DFT results

We ran r2SCAN on Pt5 Ta1 in P-62m (using the TaAu5 cell parameters) and found that its calculated band gap is 0.00 eV.
We ran PBEsol+DMFT on VAu in Pm-3m and found that its calculated band gap is 0.00 eV.
When Al6 Ir1 Rh1 W4 in P-3m1 is calculated with HSE06, the calculated band gap is 0.00 eV.
We ran WC on Pb2MnWO6 in C2/m and found that its calculated band gap is 0.15 eV.
When Al1 N1 Zr3 in Cmcm (+0.8% (010) biaxial strain) is calculated with HSEsol, the calculated band gap is 0.00 eV.
We ran HISS on N3 O1 Ta1 Y2 in Immm (using the La2TaN3O cell parameters) and found that its calculated band gap is 2.01 eV.
We ran PBEsol on Ag8 Bi2 Sb1 in C2/m (using the Ag8Sn2Sb cell parameters) and found that its calculated band gap is 0.00 eV.
When O3 Pb1 W1 in Cmmm is calculated with PBEsol, the calculated band gap is 0.00 eV.
We ran RS-DDH on Cd1 Pb2 S2 Se1 in C2 and found that its calculated band gap is 0.85 eV.
When C6 Fe1 Ge2 N6 in P-3 is calculated with DD-RSH-CAM (remark: doubtful: the cell's symmetry or starting geometry may have kept it from a lower structure), the calculated band gap is 6.40 eV.
We ran optPBE-vdW on Se2 Si1 in P2_1/c and found that its calculated band gap is 2.45 eV. In experiments on Se2 Si1 (phase not stated), the band gap is 2.4 eV.
When Mo5 Nb2 in C2/m is calculated with PBEsol, the calculated band gap is 0.00 eV.
We ran HSE06 on tetragonal YC2 in I4/mmm (+3.6% shear strain between [100] and [001]) and found that its calculated band gap is 0.00 eV. In the lab, unstrained YC2 (CaC2 type (C11a), body-centred tetragonal, I4/mmm) shows a band gap of 0 eV (a metal, no gap).
We ran TASK on In3 Sb1 Se6 in P2_1/m (using the SbIn3S6 cell parameters) and found that its calculated band gap is 1.61 eV.
When Cd3Zn2Se2Te3 in R3m (+4.5% shear strain between [1-100] and [0001]) is calculated with HSE06, the calculated band gap is 1.20 eV.
We ran QSGW on Au1 H2 Li1 in R-3m and found that its calculated band gap is 1.45 eV.
We ran LDA on Al1 Ru1 Se6 Sr2 in Fm-3m and found that its calculated band gap is 0.00 eV.
We ran HSE06+D3 on C2H5N11O2 in P-1 (external pressure of 3 GPa) and found that its calculated band gap is 3.08 eV.
When Co1 Nb5 Pt1 Ru5 in Imm2 is calculated with HSE06, the calculated band gap is 0.00 eV.
When In1 O3 Sn1 in P-31m (-1.6% (0001) biaxial strain) is calculated with r2SCAN, the calculated band gap is 1.57 eV.
When Br4 Cs2 O2 U1 in C2/m is calculated with TPSSh, the calculated band gap is 2.83 eV.
When C4H4O2 in P2_1 (+1% (001) biaxial strain) is calculated with GW (G₀W₀@PBEsol), the calculated band gap is 6.84 eV.
When PbCd2ZnSe4 in Cm is calculated with r2SCAN, the calculated band gap is 0.57 eV.
When Cu1 F4 Pt1 in C2/m (using the PtAgF4 cell parameters) is calculated with WC, the calculated band gap is 0.00 eV.
When LiNbCoAl in P4/nmm is calculated with sX-LDA, the calculated band gap is 0.00 eV.
When alpha-La2WO6 is calculated with HSE06, the calculated band gap is 4.36 eV.
When PdTeSe in P-3m1 is calculated with vdW-DF-cx, the calculated band gap is 0.00 eV.
When Ge1 H4 in I-43m is calculated with SCAN+rVV10, the calculated band gap is 6.76 eV.
We ran AM05 on C3 Fe6 N2 in R-3m (external pressure of 2 GPa) and found that its calculated band gap is 0.00 eV.
When In1 Pd6 in R-3 (using the Au6In cell parameters) is calculated with HSE06, the calculated band gap is 0.00 eV.
When Cl4 Si1 in I-43m is calculated with rev-vdW-DF2, the calculated band gap is 5.32 eV.
We ran PBEsol+SOC on Si2 U1 in I4_1/amd and found that its calculated band gap is 0.00 eV.